Computed values

crystal & space group & case & theory & remark & result \\
\hline
Sc$_{2}$Os$_{5}$B$_{4}$ & Pbam & r2SCAN cell and atomic positions, with b > a > c & DFT (PBEsol) & - & ρλ along the a axis at constant λ 74.0 ×10⁻¹⁶ Ω m²; ρ₀λ product along b (constant mean free path approximation) 32.3 ×10⁻¹⁶ Ω m²; resistivity–mean free path product for transport along c, constant-λ approximation 44.6 ×10⁻¹⁶ Ω m²; ρλ product (constant mean free path, from the direction-averaged conductivity) 44.9 ×10⁻¹⁶ Ω m² \\
Na_Pb at the 180° domain wall parallel to (100) in the tetragonal phase of PbTiO$_{3}$ & - & a and b locked to those of SrTiO$_{3}$, defect with q = -1 at (0, 0, 0) (non-polar parent cell, fractional), A$_{wall}$ = 65 Å² per defect, flat-wall switching path & HSE06 on r2SCAN+rVV10 geometries & not checked against measurements; uncorrected for its images' field, which can attract the wall; may not be converged with the cell's length & activation energy for the domain wall to step through the defect (easier direction) 0.334 eV; domain-wall step barrier through the defect, harder direction 0.447 eV; E$_{a}$ for domain-wall motion past the defect (overall, easy direction) 0.528 eV; overall migration barrier of the domain wall past the defect in the harder direction 0.529 eV \\
gas-phase dissociative ionization e⁻ + HfCp2Br → HfCp2⁺ + Br + 2 e⁻ & - & - & PBE0-D3(BJ)//ωB97X-D3(BJ) & not checked against measurements & thermochemical threshold E$_{th}$(0 K) 10.06 eV \\
the gas-phase ligand exchange WF6 + AlCl3 → WClF5 + AlCl2F & - & - & transition-state theory with Eckart tunneling on r2SCAN-D4//ωB97X-D3(BJ) & not checked against measurements; a lower saddle may exist & decadic logarithm of the reaction rate constant in cm³ per molecule per second at 100 °C in the high-pressure limit -19.7; decadic logarithm of the reaction rate constant in cm³ per molecule per second at 200 °C in the high-pressure limit -18.7; decadic logarithm of the reaction rate constant in cm³ per molecule per second at 300 °C in the high-pressure limit -18.0; decadic logarithm of the reaction rate constant in cm³ per molecule per second at 400 °C in the high-pressure limit -17.5 \\